Calculated properties

| Crystal | Symmetry | Case | expt. | Functional | Result |
|---|---|---|---|---|---|
| rock-salt LiBr | Fm-3m | pressurized to 5 GPa | LiBr (rock salt, Fm-3m) at ambient pressure: band gap 7.6 eV (mostly low-temperature values) | PBEsol | calculated bandgap 5.51 eV |
| Cd3Hf | I4/mmm | - | - | r2SCAN | density of electronic states g(E) within roughly 0.2 eV on either side of the Fermi level 0.635 states/eV per atom; mean carrier speed at the Fermi energy 4.865 10⁵ m/s; directionally averaged bare plasma frequency 4.845 eV; Drude ħω_p (ab-plane component) 4.708 eV; bare c-axis plasma frequency ωp,c 5.107 eV; orientationally averaged ρλ figure of merit 12.15 10⁻¹⁶ Ω m² |